First-principles data

tetragonal LiPbSn2 [P4/mmm, #123] by isotropic Eliashberg theory in PBEsol → isotropic Eliashberg Tc 3.1 K
Y2NbRu3 [P63/mmc] by isotropic Eliashberg theory in PBEsol → isotropic Eliashberg Tc 8.5 K
tetragonal La3Lu [I4/mmm, #139] by isotropic Eliashberg theory in PBEsol → isotropic Eliashberg Tc 7.8 K
cubic Li2HgIn [Fm-3m, #225] by isotropic Eliashberg theory in PBEsol → isotropic Eliashberg Tc 1.5 K
tetragonal Ra4Hg [I4/m, #87] by isotropic Eliashberg theory in PBEsol → isotropic Eliashberg Tc 0.6 K
tetragonal YbIrIn5 [P4/mmm, #123] by isotropic Eliashberg theory in PBEsol → isotropic Eliashberg Tc 0.0 K
Sc2BeZn [Fm-3m] by isotropic Eliashberg theory in PBEsol → isotropic Eliashberg Tc 0.3 K
hexagonal La3IrPt2Sn3 [P-62m, #189] by isotropic Eliashberg theory in PBEsol → isotropic Eliashberg Tc 0.0 K
trigonal Zr2TiN3 [P-3m1, #164] by isotropic Eliashberg theory in PBEsol → isotropic Eliashberg Tc 8.1 K
orthorhombic Au4PbSb3 [Imm2, #44] by isotropic Eliashberg theory in PBEsol → isotropic Eliashberg Tc 0.9 K
cubic LiCa [Pm-3m, #221] by isotropic Eliashberg theory in PBEsol → isotropic Eliashberg Tc 0.0 K
rock-salt TaC by isotropic Eliashberg theory in PBEsol → isotropic Eliashberg Tc 7.5 K; vs experimental value: superconducting temperature = 10 K (NaCl structure, approximate)